| crystal | space group | case | theory | remark | calculated band gap [eV] |
|---|---|---|---|---|---|
| CoMn2Sn | F-43m | under 10 GPa pressure | DFT-LDA | - | 0.00 |
| Ge3LaPd2RhY2 | Amm2 | - | DFT (PBEsol) | - | 0.00 |
| GaInLa6Mn2S14 | P3 | in the ferromagnetic phase | r²SCAN+rVV10 | - | 1.50 |
| C12H10CuN12 | P-1 | ε_biax = +0.75% in the (001) plane | HSE06+D3(BJ) | - | 3.79 |
| In2SSe2 | Immm | at the lattice parameters of Sc2SSe2 | r2SCAN meta-GGA | - | 0.18 |
| C6H12 | P21/c | under 1 GPa pressure | HSE06+D3 | - | 8.23 |
| BaO8P2Si | C2/m | ε_biax = -1.6% in the (001) plane | r2SCAN meta-GGA | - | 6.24 |
| CoNi3Sn2 | P-3m1 | ε_biax = -3.6% in the (0001) plane | HSE06 hybrid DFT | - | 0.00 |
| NaTaF3 | Imma | on the lattice of NaVF3 | HSE06 hybrid DFT | doubtful: a missing or small moment may come from starting with too little spin, or none | 0.00 |
| Al2C2Cr3Mo | P3m1 | ε_biax = -0.5% in the (10-10) plane | DFT (PBEsol) | - | 0.00 |
| CuGeSn2Sr | I4mm | - | r²SCAN+rVV10 | - | 0.00 |
| CaTiH4 | R-3m | on the lattice of SrTiH4 | optB88-vdW | - | 0.00 |
| BaIrO6Pt | P312 | ε_biax = -0.5% in the (0001) plane | HSE06 hybrid DFT | - | 1.05 |
| Cd2N2Ni3Y3 | R-3m | at the lattice parameters of Y3Ni3Zn2N2 | HSE06 hybrid DFT | - | 0.00 |
| aluminium tetraoxycarbide | Cmc21 | ε_biax = +2% in the (001) plane | M06-HF | - | 10.21 |
| C3LuN6Y | R3 | - | DD-RSH-CAM | - | 6.16 |